Computed values

Task: estimate the r2SCAN+U result for GdMo4O16Rb5 (space group P2/m).
Answer: surface oxygen vacancy formation energy 4.40 eV

Q: What does DFT-r2SCAN give for Li3PS4 (lithium thiophosphate) (space group I-42m)?
A: The ε_static (point-charge screening) is 6.6.

Task: estimate the DFT-r2SCAN result for the (211) surface of La2Au5Ge3 (space group Ibam).
Answer: E_surf 0.90 J m-2

Task: estimate the r2SCAN, against HSE06's band edges result for Li on Zn's site in ilmenite-type ZnTiO3 (space group R-3).
Answer: donor transition level below the conduction band minimum 4.10 eV, acceptor level position above Ev 0.67 eV and deepest defect transition level, from the nearer of the VBM and CBM 0.67 eV

Task: estimate the DFT-r2SCAN result for LuMn6Sn6 (space group P6/mmm).
Answer: D_calc 8.17 g/cc, energy relative to competing phases 1 meV per atom, cohesion energy 3.49 eV/atom and total density of states (TDOS) at EF 0.51 per eV per atom

Q: What does r2SCAN+U, scaled to measurement give for CaMg2N2 (calcium magnesium nitride) (space group P-3m1) (remark: relaxed in a mixed state, so perhaps too high)?
A: The Eem(Mn²⁺) from r²SCAN+U is 1.97 eV.

Q: What does r2SCAN+rVV10 give for CaCu5-type lanthanum pentanickel?
A: The E_form is -0.23 eV/atom.
In the lab, LaNi5 (P6/mmm) shows a formation enthalpy of -159.1 kJ/mol, or -0.2748 eV/atom (298 K, HCl solution calorimetry).

Q: What does r2SCAN+rVV10 give for the LiPdSn4(001) surface (space group I4/mcm)?
A: The E_surf is 0.50 J m-2.